Crystal & Space group & Case & Method & Result & lab value \\
\hline
ZnGeSe₃ & C222₁, no. 20 & - & HSE06 & calculated least direct gap 2.38 eV & - \\
β-AgI & - & - & DD-r²SCANH with spin-orbit coupling & calculated band gap 3.01 eV & band gap = 2.8 eV (wurtzite, 300 K) \\
CuTiF6 & P2/c & - & r²SCAN+U+rVV10 & energy of formation -2.95 eV per atom & - \\
Li3CaY12O12N4 & Im-3m & - & r²SCAN, from the optical spectrum & plasma energy of the free electrons 4.00 eV & - \\
Tl4(TeO3)3 & P31 & - & r2SCAN & density 6.97 g/cm³; energy above competing phases 53 meV/atom; cohesive energy 3.51 eV/atom & - \\
NaIn₅Te₆ (sodium indium telluride) & P3̄m1, no. 164 & - & r²SCAN+rVV10 & bulk modulus 43 GPa & - \\
La₄IrO₇ (lanthanum iridium oxide) & C2/m, no. 12 & (100) surface & r2SCAN & work function 1.36 eV & - \\
ZnV4O11 & C2/m & - & r2SCAN & energy of formation -2.37 eV per atom & - \\
NaZnInWN₄ & Pc, no. 7 & - & HSE06 & volume 14.1 Å³ per atom & - \\
Lu₃Ga₅O₁₂ garnet & - & - & r²SCAN+rVV10 & bulk modulus 188 GPa & - \\
LiMg₄Pd₄GeSb₃ & R3m, no. 160 & wavelength: 633, thickness: 10 & PBEsol & redness a* -7; yellowness b* -24; chroma C* 25; share of sunlight that a flat surface absorbs 40 %; transmittance of daylight through a film 10 nm thick 60 %; width of the hyperbolic range of photon energy 0.00 eV & - \\
Sn3Sb4 & R-3m & (10-17) surface & r²SCAN+rVV10 & surface energy 0.51 J/m² & - \\
BeGaAsTe & P3m1, no. 156 & carriers: electrons & HSE06 & electron mass in HSE06, in the lightest direction 0.12 mₑ; electron mass in HSE06, in the heaviest direction 2.03 mₑ; assured density-of-states mass of the electrons in HSE06 0.24 mₑ; complexity factor of the electrons in HSE06 1.7; assured complexity factor of the electrons in HSE06 1.7; least vertical distance from the electrons' band to the next, near its edge, in HSE06 0.59 eV & - \\
Ag2GaBO4 & I-4 & - & derived from AMSET without the carriers' screening of phonons (r²SCAN's bands fitted to HSE06's, with spin-orbit coupling), and from the phonons' Boltzmann equation (r²SCAN) & peak figure of merit with holes at 600 K for the lattice scaled from 300 K 0.2 & - \\
Ti₈N₇ (titanium nitride) & Fmmm, no. 69 & - & PBEsol with the coupling to phonons & Sommerfeld coefficient γ 21.99 mJ/(mol K²) & - \\
Cd3Te2S & Cc & - & HSE06 & calculated band gap 1.49 eV & - \\